Calculated properties

crystal & case & functional & remark & change in the cation's energy on relaxing from the neutral's geometry [eV] \\
\hline
gaseous Fe(cod) & name: (1,5-cyclooctadiene)iron & ωB97M-V//ωB97X-D3(BJ) & spin-contaminated & -0.40 \\
gaseous AlMe2(hmds) & name: (bis(trimethylsilyl)amido)dimethylaluminium & ωB97M-V//ωB97X-D3(BJ) & - & -0.53 \\
gaseous TeH(NHtBu) & name: (tert-butylamido)hydridotellurium & ωB97M-V//ωB97X-D3(BJ) & the ion is at best metastable & -0.76 \\